Q: What does hybrid DFT (HSE06) give for the (11-20) surface of SrPdF6 (space group R-3m) (14.5 Å film)?
A: The calculated lowest direct bandgap is 4.171 eV.

Task: estimate the DFT-PBEsol result for a neutral F vacancy in NaHF2 (space group Pnnm) (32-atom cell).
Answer: avg. 1NN radial relaxation around the defect (+ outward, − inward) -0.061 Å and maximum change in position of a host atom 0.086 Å

Q: What does DFT (LDA) give for Mn_Fe in FePO4 (space group C222_1) (1 in every 4 substituted) (remark: not the ground state)?
A: The total magnetic moment per cell is 19 Bohr magnetons and the maximum spin magnetic moment on a single atom is 4.076 Bohr magnetons.

Task: estimate the HISS result for a (100)-oriented surface of PbHg4Se5 (space group Imm2) (slab thickness = 8.8 Å).
Answer: EA 3.98 eV

Task: estimate the WC result for a (10-10)-oriented surface of SrSn2Se3 (space group P-3m1) (slab thickness = 7.4 Å).
Answer: ionisation energy 4.86 eV

Q: What does r2SCAN+rVV10 give for W_Ge in In2Ge2O7 (space group Fd-3m) (1 in every 8 substituted) (remark: doubtful: the moment doesn't fit the electron count, so bands are partly filled on this k-mesh)?
A: The total magnetic moment per cell is 1.222 Bohr magnetons and the maximum spin magnetic moment on a single atom is 0.624 Bohr magnetons.

Q: What does DFT (r2SCAN) give for Ba2LaO3 (space group C2/m)?
A: The volume per atom is 19.5 Å^3/atom.

Task: estimate the DFT-PBEsol result for B substituting for N (next to 2 Hf, 2 Ti and 2 V) in Hf2Ti3VN6 (space group Pm) (1 in 12) (remark: doubtful: two programs disagree under PBEsol).
Answer: substitution energy E_sub 2.00 eV

Task: estimate the rMS-RPBEl result for As substituting for S in RbEuS2 (space group R-3m) (1 in 14).
Answer: density of states N(E) averaged over approximately EF ± 0.4 eV 1.056 states/eV per atom, spin polarisation in the vicinity of the Fermi level 96.37 %, total magnetic moment per cell 41 Bohr magnetons and maximum spin magnetic moment on a single atom 6.240 Bohr magnetons

Task: estimate the PBEsol+DMFT result for Na substituting for Ca in CaFePN (space group P4/nmm) (1 in 8).
Answer: largest paramagnetic-state d-shell local moment at long times 0.160 Bohr magnetons and largest instantaneous d-electron local moment 1.626 Bohr magnetons

Task: estimate the DFT-PBEsol result for a (10-11)-oriented surface of Ta2Mo5 (space group R-3m) (slab thickness = 7.6 Å).
Answer: density of states N(E) averaged over approximately EF ± 0.2 eV 0.952 states/eV per atom

Q: What does DFT-PBEsol give for CoRuCu16 (space group C2/m)?
A: The mean separation ⟨d⟩ between cobalt and its 12 closest neighbors is 2.518 Å and the mean separation ⟨d⟩ between ruthenium and its 12 closest neighbors is 2.549 Å.

Q: What does rev-vdW-DF2 give for Al_Pb (site 2 of 2) in Pb4CdTe5 (space group C2/m) (1 in every 12 substituted) (remark: doubtful: it includes the strain energy of another functional's geometry)?
A: The substitution energy E_sub is 0.66 eV.

Task: estimate the r2SCAN+SOC result for Cu2CdSiS4 (space group I-42m).
Answer: E_form -0.66 eV/atom

Q: What does DFT (r2SCAN) give for H_O (1-fold site) in alpha-V2O5 (H doping level: 5%)?
A: The total magnetic moment per cell is 1 Bohr magnetons and the maximum spin magnetic moment on a single atom is 0.324 Bohr magnetons.

Q: What does DFT-PBEsol give for neutral V_Bi in PtBi2Se (space group R-3m) (calculated in a cell of 28 atoms)?
A: The density of states N(E) averaged over approximately EF ± 0.4 eV is 0.460 states/eV per atom.